Calculated properties

crystal & symmetry & case & theory & remark & surface formation energy [J m-2] \\
\hline
CaGa5Sc4(101) surface & P4/mmm, no. 123 & 9.9-Å-thick slab & r2SCAN+D3(BJ)-ATM+SOC & - & 1.5 \\
Hf2Ru6C & Fm-3m & (111) surface, 13.7 Å film & PET-OMat-S (machine-learned potential) & - & 2.2 \\
CuHf4Zn3(110) surface & P4/mmm, no. 123 & 11.4-Å-thick slab & hybrid DFT (HSE06) & doubtful: it includes the strain energy of another functional's geometry & 1.9 \\
CaGeNi(100) surface & P4/nmm, no. 129 & 6.2-Å-thick slab & DFT (LDA) & doubtful: it includes the strain energy of another functional's geometry & 1.1 \\
In4MgNi2(10-11) surface & R-3m, no. 166 & 11.1-Å-thick slab & MACE-MPA-0 (machine-learned potential) & - & 0.7 \\
Ba2LuO6W(110) surface & Fm-3m, no. 225 & 5.9-Å-thick slab & DFT-PBEsol & - & 1.2 \\
CaP2SrZn(100) surface & Cmc21, no. 36 & 8.2-Å-thick slab & rev-vdW-DF2 & doubtful: it includes the strain energy of another functional's geometry & 1.1 \\
GaIrMgTi(110) surface & F-43m, no. 216 & 19.7-Å-thick slab & DFT (LDA) & doubtful: it includes the strain energy of another functional's geometry & 2.0 \\
Al7Zn2(10-10) surface & P-31m, no. 162 & 16.9-Å-thick slab & DFT-PBEsol & - & 1.0 \\
In5Sn(10-10) surface & R32, no. 155 & 9.9-Å-thick slab & SevenNet-l3i5 (machine-learned potential) & - & 0.3 \\
Au2Sn2Sr(010) surface & P21/m, no. 11 & 4.6-Å-thick slab & MACE-MPA-0 (machine-learned potential) & - & 0.5 \\
MgNaSb(001) surface & P4/nmm, no. 129 & 7.6-Å-thick slab & DFT (r2SCAN) & - & 0.2 \\
Mo2V9(110) surface & C2/m, no. 12 & 7.9-Å-thick slab & hybrid DFT (HSE06) & doubtful: it includes the strain energy of another functional's geometry & 2.9 \\
NbPt3Rh(001) surface & Cmcm, no. 63 & 3.9-Å-thick slab & hybrid DFT (HSE06) & doubtful: it includes the strain energy of another functional's geometry & 2.4 \\
C2TiZr2(010) surface & C2/m, no. 12 & 7.0-Å-thick slab & DFT (LDA) & doubtful: it includes the strain energy of another functional's geometry & 2.0 \\
CoRh2Sn(100) surface & I4/mmm, no. 139 & 4.0-Å-thick slab & DFT-PBEsol & - & 1.9 \\
CdZn2Te3 & Imm2 & (010) surface, 6.6 Å film & DFT (LDA) & doubtful: it includes the strain energy of another functional's geometry & 0.4 \\
Al5P2Sb3(100) surface & Imm2, no. 44 & 4.2-Å-thick slab & DFT-PBEsol & - & 0.6 \\
AuAlS2 & P2/c & (110) surface, 15.7 Å film & DFT (LDA) & doubtful: it includes the strain energy of another functional's geometry & 0.9 \\
LaYCu2 & Fm-3m & (110) surface, 9.9 Å film & PET-OMat-S (machine-learned potential) & - & 0.7 \\
AsBa2GaPt6(11-20) surface & R-3m, no. 166 & 6.7-Å-thick slab & DFT (r2SCAN) & - & 0.9 \\
AlAs2Zr6(10-10) surface & P-62m, no. 189 & 6.3-Å-thick slab & HISS & doubtful: it includes the strain energy of another functional's geometry & 1.8 \\
CsCu5Se3 & Pmma & (100) surface, 14.9 Å film & DFT-PBEsol & - & 0.5 \\
PdPt4Ru(110) surface & P4/mmm, no. 123 & 5.8-Å-thick slab & hybrid DFT (HSE06) & doubtful: it includes the strain energy of another functional's geometry & 2.2 \\
Co2MgZr3(110) surface & P4/mmm, no. 123 & 8.6-Å-thick slab & DFT-PBEsol & - & 1.4 \\
C3HfTi2(100) surface & I4/mmm, no. 139 & 9.4-Å-thick slab & MACE-MPA-0 (machine-learned potential) & - & 3.2 \\
Ge4NiPd2(11-20) surface & R-3m, no. 166 & 9.6-Å-thick slab & DFT (r2SCAN) & - & 1.0 \\
GeNi2Sr(11-20) surface & R-3m, no. 166 & 6.1-Å-thick slab & DFT (r2SCAN) & - & 1.2 \\
CoGe2In3Sc3(10-10) surface & P-62m, no. 189 & 12.1-Å-thick slab & hybrid DFT (HSE06) & doubtful: it includes the strain energy of another functional's geometry & 1.0 \\
MoV3(010) surface & Cmcm, no. 63 & 12.6-Å-thick slab & r2SCAN+SOC & - & 2.8 \\
Heusler Pd2SnTi(110) surface & Fm-3m, no. 225 & 6.8-Å-thick slab & DFT-PBEsol & - & 1.4 \\
PdAuBi4 & P21/c & (010) surface, 10.2 Å film & r2SCAN+SOC & doubtful: it includes the strain energy of another functional's geometry & 0.4 \\